{"formula": "copper titanium oxide Cu3Ti4O12", "sg": "Im-3", "xc": "r2SCAN", "ħω_p (intraband, unscreened) [eV]": 1.73, "energy of the lowest plasmon mode [eV]": 0.59, "onset of interband transitions [eV]": 1.16, "photon-energy span of the clear window above the plasmon [eV]": 0.58, "solar energy absorption of an opaque layer [%]": 74, "VLT (10 nm film) [%]": 56}
{"formula": "Er3Ni13B2", "sg": "P6/mmm", "xc": "r2SCAN", "remark": "metallic, and in good metals electrons carry most of the heat", "Pugh's ductility index (B/G)": 2.05, "longitudinal sound velocity [km s⁻¹]": 5.48, "transverse acoustic velocity [km s⁻¹]": 2.98, "average speed of sound [km s⁻¹]": 3.32, "Θ_D [K]": 429, "glass limit of κ_lat [W/m·K]": 1.2}
{"formula": "ScHBrCl", "sg": "P-6m2", "xc": "r2SCAN+rVV10", "calculated minimum direct band gap [eV]": 2.94}
{"formula": "intermetallic Pd5Pt5Cu2", "sg": "C2/m", "xc": "r2SCAN", "V_zz(Cu) [×10²¹ V/m²]": -0.62, "electric field gradient asymmetry η at the copper nucleus": 0.93, "magnitude of C_Q(Cu) [MHz]": 3.32, "Cu NQR frequency ν_NQR (highest line) [MHz]": 1.89}
{"formula": "intermetallic Mg3Pd2Pt", "sg": "P-3m1", "xc": "r2SCAN", "average atomic basin volume of magnesium from Bader analysis [Å^3]": 5.3, "average atomic basin volume of palladium from Bader analysis [Å^3]": 24.3, "average atomic basin volume of platinum from Bader analysis [Å^3]": 28.8}
{"formula": "intermetallic Ti6CrSn2", "sg": "P-62m", "xc": "r2SCAN", "V_zz(Cr) [×10²¹ V/m²]": 5.98, "electric field gradient asymmetry η at the chromium nucleus": 0.00, "magnitude of C_Q(Cr) [MHz]": 21.7, "Cr NQR frequency ν_NQR (highest line) [MHz]": 10.8, "V_zz(Sn) [×10²¹ V/m²]": 20.1, "electric field gradient asymmetry η at the tin nucleus": 0.03}
{"formula": "Zr4GeTe5", "sg": "C2/m", "xc": "r2SCAN+rVV10", "Im ε_inter at ħω = 0.5 eV": 15, "Im ε_inter at ħω = 0.75 eV": 12, "Im ε_inter at ħω = 1 eV": 11, "Im ε_inter at ħω = 1.25 eV": 17, "Im ε_inter at ħω = 1.5 eV": 19, "Im ε_inter at ħω = 2 eV": 11}
{"formula": "CaHfP2O8", "sg": "P-3m1", "xc": "HSE06", "calculated E_g [eV]": 5.77}
{"formula": "Sr3TeSe2", "sg": "P-3m1", "xc": "r2SCAN+rVV10", "shear modulus G [GPa]": 28.0, "elastic modulus [GPa]": 69.0, "Poisson's ratio ν": 0.23, "volumetric mass density [g/cc]": 4.67, "bulk modulus of elasticity [GPa]": 42.9, "A_U": 0.74}
{"formula": "AmGeO", "sg": "R-3m", "xc": "r2SCAN", "calculated E_g [eV]": 0.24}
{"formula": "MnN2F2", "sg": "C2/m", "xc": "r2SCAN+rVV10 shifted to the HSE06 gap", "refractive index n_b at 589 nm": 1.43, "index of refraction at 19° to the a-axis for a wavelength of 589 nm": 1.43, "refractive index at 589 nm at 15° to the c axis": 1.54}
{"formula": "Ti2Fe21B6", "sg": "Fm-3m", "xc": "r2SCAN", "site-resolved magnetic moment (Ti) [μB]": -1.00, "site-resolved magnetic moment (B) [μB]": -0.21}